First-principles data

- nickel monoaluminide (NiAl) in Pm-3m, No. 221, cobalt-on-nickel substitution (Co_Ni): RPBE (remark: not checked against measurements; it's magnetic in only some functionals) ΔE_f relative to the most stable Co site (Ni-rich limit set by E_f = 0 for a native defect) 0.00 eV, ΔE_f relative to the most stable Co site (Al-rich limit set by E_f = 0 for a native defect) 0.00 eV, relative formation energy of Co (most stable site = 0) at chemical potentials midway between the two limits 0.00 eV
- rhodium silicide (RhSi) in Pnma, No. 62, cobalt-on-silicon substitution (Co_Si): RPBE (remark: not checked against measurements) ΔE_f relative to the most stable Co site (Rh-rich limit set by E_f = 0 for a native defect) 0.00 eV, ΔE_f relative to the most stable Co site (Si-rich limit set by E_f = 0 for a native defect) 4.52 eV, relative formation energy of Co (most stable site = 0) at chemical potentials midway between the two limits 1.68 eV
- vanadium disilicide (VSi2) in P6_222, No. 180, cobalt-on-silicon substitution (Co_Si): RPBE (remark: not checked against measurements; it's magnetic in only some functionals) ΔE_f relative to the most stable Co site (V-rich limit set by E_f = 0 for a native defect) 0.00 eV, ΔE_f relative to the most stable Co site (Si-rich limit set by E_f = 0 for a native defect) 3.78 eV, relative formation energy of Co (most stable site = 0) at chemical potentials midway between the two limits 1.35 eV
- titanium disilicide (TiSi2) in Cmcm, No. 63, cobalt-on-silicon substitution (Co_Si), Wyckoff 4c site of Si, shortest interatomic distance 2.38 Å (to Si): r2SCAN meta-GGA (remark: not checked against measurements) ΔE_f relative to the most stable Co site (Ti-rich limit set by E_f = 0 for a native defect) 0.34 eV, ΔE_f relative to the most stable Co site (Si-rich limit set by E_f = 0 for a native defect) 1.20 eV, relative formation energy of Co (most stable site = 0) at chemical potentials midway between the two limits 0.34 eV
- platinum silicide (PtSi) in Pnma, No. 62, cobalt-on-silicon substitution (Co_Si): DFT (PBEsol) (remark: not checked against measurements; the crystal distorts easily, so it may depend on the cell) ΔE_f relative to the most stable Co site (Pt-rich limit set by E_f = 0 for a native defect) 1.25 eV, ΔE_f relative to the most stable Co site (Si-rich limit set by E_f = 0 for a native defect) 3.18 eV, relative formation energy of Co (most stable site = 0) at chemical potentials midway between the two limits 2.21 eV
- Al3Ni2 in P-3m1, No. 164, cobalt-on-aluminum substitution (Co_Al), 1a sublattice of Al: RPBE (remark: not checked against measurements) ΔE_f relative to the most stable Co site (Ni-rich limit set by E_f = 0 for a native defect) 1.77 eV, ΔE_f relative to the most stable Co site (Al-rich limit set by E_f = 0 for a native defect) 3.14 eV, relative formation energy of Co (most stable site = 0) at chemical potentials midway between the two limits 2.39 eV
- ruthenium aluminide (RuAl) in Pm-3m, No. 221, cobalt-on-ruthenium substitution (Co_Ru): RPBE (remark: not checked against measurements; it's magnetic in only some functionals) ΔE_f relative to the most stable Co site (Ru-rich limit set by E_f = 0 for a native defect) 0.26 eV, ΔE_f relative to the most stable Co site (Al-rich limit set by E_f = 0 for a native defect) 0.00 eV, relative formation energy of Co (most stable site = 0) at chemical potentials midway between the two limits 0.00 eV
- copper dialuminide (CuAl2) in I4/mcm, No. 140, cobalt-on-aluminum substitution (Co_Al): DFT (PBEsol) (remark: not checked against measurements; it's magnetic in only some functionals) ΔE_f relative to the most stable Co site (Cu-rich limit set by E_f = 0 for a native defect) 0.99 eV, ΔE_f relative to the most stable Co site (Al-rich limit set by E_f = 0 for a native defect) 2.33 eV, relative formation energy of Co (most stable site = 0) at chemical potentials midway between the two limits 1.66 eV
- nickel disilicide (NiSi2) in Fm-3m, No. 225, interstitial cobalt (Co_i): RPBE (remark: not checked against measurements; the real crystal may never be dilute in its defects) ΔE_f relative to the most stable Co site (Ni-rich limit set by E_f = 0 for a native defect) 1.94 eV, ΔE_f relative to the most stable Co site (Si-rich limit set by E_f = 0 for a native defect) 3.26 eV, relative formation energy of Co (most stable site = 0) at chemical potentials midway between the two limits 2.60 eV
- AlCu in C2/m, No. 12, cobalt-on-aluminum substitution (Co_Al), crystallographic position 2d, occupied by Al in the ideal crystal, for the cell choice having β = 125°: DFT (PBEsol) (remark: not checked against measurements; it's magnetic in only some functionals) ΔE_f relative to the most stable Co site (Cu-rich limit set by E_f = 0 for a native defect) 1.12 eV, ΔE_f relative to the most stable Co site (Al-rich limit set by E_f = 0 for a native defect) 2.05 eV, relative formation energy of Co (most stable site = 0) at chemical potentials midway between the two limits 1.59 eV